DFT results

N-for-O substitution in amorphous In-Zn oxide with 1 In to every 2 Zn, at an O site originally bonded to Zn at 1.96 Å, In at 2.22 Å, In at 2.23 Å, In at 2.26 Å by HSE06 hybrid DFT (remark: a learned potential made the glass; not checked against measurements, and a related check on crystals missed; a single hole may be bound too weakly; one site in one model) -> effective correlation energy U -0.03 eV
substitutional nitrogen impurity (N_O) in low-density (5.53 g cm⁻³) amorphous InGaZnO$_{4}$, at an O site originally bonded to Zn at 1.98 Å, In at 2.15 Å, In at 2.40 Å, In at 2.40 Å by DD-PBE0 (remark: a learned potential made the glass; not checked against measurements, and a related check on crystals missed; a single hole may be bound too weakly; one site in one model) -> effective correlation energy U -0.59 eV
a Si vacancy near the interface of SiO2 on the polar faces of 4H-SiC, 5.8 Å into the 4H-SiC from interface 1, the Si face, (0001), of 4H-SiC against SiO2, at a site bonded to 4 C by r2SCAN meta-GGA (remark: one site in one model; the same calculation in HSE06 missed its lab check) -> effective correlation energy U (charge -2) 0.50 eV, effective correlation energy U (charge -3) 0.70 eV
N-for-O substitution in amorphous In-Ga oxide with 2 In to every 1 Ga, at an O site originally bonded to Ga at 1.85 Å, In at 2.17 Å, In at 2.18 Å, Ga at 2.23 Å by DD-PBE0 (remark: a learned potential made the glass; not checked against measurements, and a related check on crystals missed; a single hole may be bound too weakly; one site in one model) -> effective correlation energy U -0.26 eV
a Ge dangling bond (backed by three Si) near the interface of SiO2 on relaxed Si0.75Ge0.25(001), 0.6 Å into the Si0.75Ge0.25 from interface 2 by r2SCAN meta-GGA (remark: one site in one model; the same calculation in HSE06 failed its lab check on Si and SiC) -> effective correlation energy U (charge 0) 0.67 eV
N-for-O substitution in amorphous In-Zn oxide with 5 In to every 1 Zn, at an O site originally bonded to In at 2.08 Å, In at 2.13 Å, In at 2.17 Å, In at 2.27 Å by r2SCAN meta-GGA (remark: a learned potential made the glass; not checked against measurements, and a related check on crystals missed; a single hole may be bound too weakly; one site in one model) -> effective correlation energy U -0.01 eV
near-interface Si vacancy at SiO$_{2}$ on Si(001) (model 3), 4.8 Å into the Si from interface 2, at a site bonded to 4 Si by HSE06 hybrid DFT (remark: one site in one model; a nearby site is lower; a lower state of another sort isn't counted; the defect moves or rebonds away from this site; not converged with the cell's size; this method missed its lab check) -> effective correlation energy U (charge 0) 0.46 eV
H_i point defect near the interface of a-Al$_{2}$O$_{3}$ on a-InGaZnO$_{4}$, 5.2 Å into the amorphous Al2O3 from interface 2, bonded to 1 O at charge +1, bonded to 3 Al at charge -1 by r2SCAN meta-GGA (remark: one site in one model; its depth differs with its charge; the same calculation in HSE06 missed its lab check) -> effective correlation energy U (charge 0) -3.11 eV
(O$_{2}$)_i in amorphous In–Ga–Zn–O (In:Ga:Zn = 5:1:6), at a site beside a void where it rests at charge 0 as a triplet O2 molecule, with O bonded to Zn at 2.41 Å, and O bonded to Zn at 2.44 Å, Zn at 2.47 Å by HISS (remark: a learned potential made the glass; not checked against measurements, and a related check on crystals missed; one site in one model) -> effective correlation energy U 0.78 eV
N on O's site in amorphous In-Ga-Zn oxide (In:Ga:Zn = 1:1:2), at an O site originally bonded to Ga at 1.83 Å, Zn at 1.95 Å, Zn at 1.97 Å, Zn at 2.05 Å by HISS (remark: a learned potential made the glass; not checked against measurements, and a related check on crystals missed; a single hole may be bound too weakly; one site in one model) -> effective correlation energy U 0.47 eV
N-for-O substitution in amorphous In-Zn oxide with 1 In to every 1 Zn, at an O site originally bonded to In at 2.10 Å, In at 2.14 Å, In at 2.17 Å, In at 2.18 Å by r2SCAN meta-GGA (remark: a learned potential made the glass; not checked against measurements, and a related check on crystals missed; a single hole may be bound too weakly; one site in one model) -> effective correlation energy U -0.70 eV
vacant O site near the boundary between non-crystalline Al$_{2}$O$_{3}$ and non-crystalline In$_{3}$GaZn$_{2}$O$_{8}$, 2.0 Å into the amorphous Al2O3 from interface 1, at a site bonded to 2 Al + 1 In by HSE06 hybrid DFT (remark: one site in one model; a nearby site is lower; a lower state of another sort isn't counted; includes a wider rearrangement of the stack; not converged with the cell's size; a lower structure may be missing; this method missed its lab check) -> effective correlation energy U (charge +1) -1.05 eV
N dangling bond bonded to two Si and one Ga, close to the interface of Si$_{3}$N$_{4}$ on polar Al$_{0.25}$Ga$_{0.75}$N faces, 1.1 Å into the amorphous Si3N4 from interface 1, the metal face, (0001), of Al0.25Ga0.75N against Si3N4 by HISS (remark: one site in one model; the same calculation in HSE06 missed its lab check) -> effective correlation energy U (charge 0) 0.32 eV
interstitial O$_{2}$ in amorphous In-Ga-O (In:Ga = 3:1), at a site beside a void where it rests at charge 0 as a triplet O2 molecule, with O bonded to no metal, and O bonded to no metal by HSE06 hybrid DFT (remark: a learned potential made the glass; not checked against measurements, and a related check on crystals missed; one site in one model) -> effective correlation energy U 0.10 eV
interstitial O in a non-crystalline In-Ga-Zn mixed oxide (In:Ga:Zn = 10:1:1 by moles of metal), at a site where it rests at charge 0 as a peroxide ion, with O bonded to Ga at 1.87 Å, In at 2.24 Å, and O bonded to In at 2.21 Å, In at 2.30 Å by HSE06 hybrid DFT (remark: a learned potential made the glass; not checked against measurements, and a related check on crystals missed; a single hole may be bound too weakly; one site in one model) -> effective correlation energy U -1.45 eV
interstitial O in amorphous In-Ga oxide (In:Ga = 1:1), at a site where it rests at charge 0 as a peroxide ion, with O bonded to Ga at 1.90 Å, In at 2.43 Å, and O bonded to In at 2.12 Å, In at 2.14 Å by r2SCAN meta-GGA (remark: a learned potential made the glass; not checked against measurements, and a related check on crystals missed; a single hole may be bound too weakly; one site in one model) -> effective correlation energy U -0.26 eV
near-interfacial oxygen vacancy in the SiO$_{2}$/GaN(1$\bar{1}$00) system, 2.2 Å into the amorphous SiO2 from interface 2, at a site bonded to 2 Si by r2SCAN meta-GGA (remark: one site in one model; the same calculation in HSE06 missed its lab check) -> effective correlation energy U (charge +1) 0.15 eV
O interstitial near the SiO$_{2}$/Si$_{3}$N$_{4}$ interface, 2.9 Å into the amorphous Si3N4 from interface 1, bonded to 2 Si at charge +1, bonded to 2 Si at charge -2 by HSE06 hybrid DFT (remark: one site in one model; includes a wider rearrangement of the stack; not converged with the cell's size; this method missed its lab check) -> effective correlation energy U (charge 0) 2.68 eV, effective correlation energy U (charge -1) -0.33 eV
N-for-O substitution in amorphous Ga-Zn oxide with 2 Ga to every 1 Zn, at an O site originally bonded to Ga at 1.81 Å, Ga at 1.88 Å, Zn at 1.99 Å by HISS (remark: a learned potential made the glass; not checked against measurements, and a related check on crystals missed; a single hole may be bound too weakly; one site in one model) -> effective correlation energy U 1.20 eV
O_i point defect near the interface of a-SiO$_{2}$ on a-InGaZnO$_{4}$, 1.7 Å into the amorphous InGaZnO4 from interface 2, bonded to 1 O at charge +2, bonded to 1 Ga + 1 In + 1 Zn at charge -2 by HSE06 hybrid DFT (remark: one site in one model; not converged with the cell's size; this method missed its lab check) -> effective correlation energy U (charge +1) 0.69 eV, effective correlation energy U (charge 0) 1.64 eV, effective correlation energy U (charge -1) -1.18 eV
interstitial hydrogen close to the interface of o-Hf$_{0.5}$Zr$_{0.5}$O$_{2}$(100) with amorphous SiO$_{2}$, 4.0 Å into the orthorhombic Hf0.5Zr0.5O2 from interface 2, bonded to 1 O at charge +1, bonded to 2 Hf + 1 Zr at charge -1 by r2SCAN meta-GGA (remark: one site in one model; the H stays a proton, with its electrons on the stack's own atoms; the same calculation in HSE06 missed its lab check) -> effective correlation energy U (charge 0) -1.99 eV
vacant O site near the interface of the HfO$_{2}$/SiO$_{2}$ stack on the (001) face of Si, 1.6 Å into the amorphous HfO2 from interface 2, the first interface of SiO2 with HfO2, at a site bonded to 3 Hf by r2SCAN meta-GGA (remark: one site in one model; the defect moves or rebonds away from this site; the same calculation in HSE06 missed its lab check) -> effective correlation energy U (charge 0) 0.60 eV
O vacancy near the interface of m-ZrO$_{2}$(001) on a-SiO$_{2}$, 1.5 Å into the monoclinic ZrO2 from interface 1, at a site bonded to 3 Zr by r2SCAN meta-GGA (remark: one site in one model; the same calculation in HSE06 missed its lab check) -> effective correlation energy U (charge 0) 0.87 eV, effective correlation energy U (charge -1) 0.51 eV
N-for-O substitution in amorphous In-Zn oxide with 2 In to every 1 Zn, at an O site originally bonded to Zn at 1.90 Å, In at 2.05 Å, In at 2.08 Å by HSE06 (relaxed in HSE06) (remark: a learned potential made the glass; not checked against measurements, and a related check on crystals missed; one site in one model; includes a lasting rearrangement of the glass) -> effective correlation energy U -0.31 eV
interstitial H near the monoclinic HfO$_{2}$(001)/amorphous SiO$_{2}$ interface, 1.5 Å into the amorphous SiO2 from interface 1, bonded to 1 O at charge +1, bonded to 1 Hf + 1 Si at charge -1 by HISS (remark: one site in one model; the H stays a proton, with its electrons on the stack's own atoms; the same calculation in HSE06 missed its lab check) -> effective correlation energy U (charge 0) -2.55 eV
interstitial O in amorphous In-Ga-Zn oxide (In:Ga:Zn = 2:3:1), at a site where it rests at charge 0 as a peroxide ion, with O bonded to Ga at 1.97 Å, In at 2.33 Å, In at 2.58 Å, and O bonded to In at 2.29 Å, In at 2.43 Å by HSE06 hybrid DFT (remark: a learned potential made the glass; not checked against measurements, and a related check on crystals missed; a single hole may be bound too weakly; one site in one model) -> effective correlation energy U -0.53 eV
O-site N dopant in amorphous InGaZnO (In/Ga/Zn = 2/1/3), at an O site originally bonded to Ga at 1.87 Å, Zn at 1.97 Å, Zn at 2.02 Å, Zn at 2.20 Å by r2SCAN meta-GGA (remark: a learned potential made the glass; not checked against measurements, and a related check on crystals missed; a single hole may be bound too weakly; one site in one model) -> effective correlation energy U 0.43 eV
O-site N dopant in amorphous InGaZnO (In/Ga/Zn = 3/1/1), at an O site originally bonded to In at 2.12 Å, In at 2.24 Å, In at 2.34 Å, In at 2.37 Å by HSE06 hybrid DFT (remark: a learned potential made the glass; not checked against measurements, and a related check on crystals missed; a single hole may be bound too weakly; one site in one model; includes a lasting rearrangement of the glass) -> effective correlation energy U -0.77 eV
vacant O site near the boundary between non-crystalline Al$_{2}$O$_{3}$ and non-crystalline InGa$_{3}$Zn$_{2}$O$_{8}$, 3.0 Å into the amorphous Al2O3 from interface 1, at a site bonded to 3 Al by TASK (remark: one site in one model; a nearby site is lower; a lower state of another sort isn't counted; a lower structure may be missing; the same calculation in HSE06 missed its lab check) -> effective correlation energy U (charge +1) -0.25 eV
(O$_{2}$)_i in amorphous In–Ga–Zn–O (In:Ga:Zn = 1:3:2), at a site beside a void where it rests at charge 0 as a triplet O2 molecule, with O bonded to no metal, and O bonded to no metal by HSE06 (relaxed in HSE06) (remark: a learned potential made the glass; not checked against measurements, and a related check on crystals missed; one site in one model) -> effective correlation energy U -0.51 eV